DFT results

Task: estimate the DFT-PBEsol result for Sb substituting for Sn in Li4Mg2SiSn (Cmm2) (1 in 4).
Answer: lattice constant a 9.137 Å, lattice constant b 9.128 Å, lattice constant c 6.671 Å, mean distance from the doped site to its 14 nearest neighbours 3.095 Å and change in volume per atom 0.501 %

Task: estimate the MACE-MPA-0 (machine-learned potential) result for monoclinic CoFe₂Ni₃Pt₂ (C2/m).
Answer: formation energy -0.12 eV/atom

Q: What does r2SCAN+rVV10 give for a neutral Mg vacancy (site 2 of 2) in monoclinic CdMg₄O₆Zn (P2/m) (supercell of 24 atoms)?
A: The net spin moment of the cell is 2 μB and the largest spin moment on one atom is 0.403 μB.

Task: estimate the DFT-PBEsol result for the tetragonal CoHfNiSi₂(100) surface (I4̄m2) (film 3.7 angstroms in thickness).
Answer: density of states within about 0.2 eV of the Fermi level 0.567 states/eV per atom

Task: estimate the LDA+U result for a neutral V vacancy (9-fold site) in β-V2O5 (P21/m) (28-atom cell).
Answer: net spin moment of the cell 2.996 μB and largest spin moment on one atom 1.034 μB

Q: What does DFT-PBE give for rhombohedral AgCu₆KO₄ (R3̄m)?
A: The formation energy is -0.45 eV/atom.

Task: estimate the DFT-PBE result for the orthorhombic Al₂As₃Ga₃P₂(100) surface (Imm2) (film 8.0 angstroms in thickness).
Answer: mean distance to the nearest neighbour 2.392 Å, distance between the film's outermost nuclei 6.623 Å and shortest distance between two atoms 2.342 Å

Task: estimate the DFT-PBEsol result for rhombohedral cobalt metastannate (R3̄) (remark: doubtful).
Answer: density of states within about 0.4 eV of the Fermi level 0.586 states/eV per atom and spin polarisation near the Fermi level -98.32 %

Task: estimate the DFT-HSE06 result for the rhombohedral HgSeTeZn(112̄0) surface (R3m) (film 8.6 angstroms in thickness).
Answer: theoretical smallest direct gap 1.847 eV

Q: What does r2SCAN+D3(BJ) give for a sheet of 2H-SnS2 (P-3m1) (2 layers)?
A: The electron affinity is 5.14 eV.
Experiment gives SnS2 (P-3m1) an electron affinity of 4.16 eV (single crystal, 300 K, slight surface contamination, possible band bending, XPS and IPES).

Q: What does MACE-MPA-0 (machine-learned potential) give for delafossite silver indium oxide?
A: The formation energy is -1.18 eV/atom.

Q: What does DFT-PBEsol give for triclinic Na₄O₅Te (P1̄) (remark: doubtful: it includes the strain energy of another functional's geometry)?
A: The formation energy is -1.60 eV/atom.